DFT results

aqueous Hf(OH)3-OHf(OH)3 + H2SO4 reaction (Hf–O cleavage, HfO2 cluster model), 3 further explicit waters, etchant at 1 mol/L, its parts already together, a path on which the metal first binds the new group | r2SCAN-D4/SMD//B3LYP-D4 (remark: this method missed its lab check; the change with temperature is unreliable; the metal has fewer neighbors than in many solids, so may react far more easily than its film; the metal may hold too few waters; ωB97M-V's barriers on metals are below measured ones; forms with a further bridge, which can be much lower, were left out) | log10 of the reaction rate per bond in 1/s from the Eyring equation at 80 °C with the preassociated etchant complex at 1 M 5.1 | log10 of the reaction rate per bond in 1/s from the Eyring equation at 160 °C with the preassociated etchant complex at 1 M 6.6
Si–O bond cleavage in SiF3-OSiH3 (SiO2 cluster model) by two HF molecules in aqueous solution, 3 further explicit waters, etchant at 1 mol/L, its parts already together, associative path | PBE0-D3(BJ)/SMD//B3LYP-D4 (remark: this method missed its lab check; the change with temperature is unreliable) | log10 of the reaction rate per bond in 1/s from the Eyring equation at 80 °C with the preassociated etchant complex at 1 M 5.3
aqueous cleavage of the B-O bond of [B(OH)3-OSiH3]⁻ (a cluster model of borosilicate glass) by water (helped by H3PO4), 3 further explicit waters, etchant at 1 mol/L, dissociative path | r2SCAN-D4/SMD//B3LYP-D4 (remark: this method missed its lab check; the change with temperature is unreliable) | log10 of the pseudo-first-order Eyring rate constant per bond in s⁻¹ at 80 °C and 1 mol/L etchant 6.1 | log10 of the pseudo-first-order Eyring rate constant per bond in s⁻¹ at 160 °C and 1 mol/L etchant 7.2
the aqueous cleavage of the Hf-O bond of Hf(OH)3-OHf(OH)3 (a cluster model of HfO2) by acid hydrolysis with H3O⁺, no further explicit waters, etchant at 1 mol/L, hydrolysis | PBE0-D3(BJ)/SMD//B3LYP-D4 (remark: this method missed its lab check; the change with temperature is unreliable; the metal has fewer neighbors than in many solids, so may react far more easily than its film; the metal may hold too few waters; with so few waters the separated reactants lie too high, so the etchant seems too reactive; ωB97M-V's barriers on metals are below measured ones; forms with a further bridge, which can be much lower, were left out) | log10 of the pseudo-first-order Eyring rate constant per bond in s⁻¹ at 80 °C and 1 mol/L etchant 3.9 | log10 of the pseudo-first-order Eyring rate constant per bond in s⁻¹ at 160 °C and 1 mol/L etchant 5.4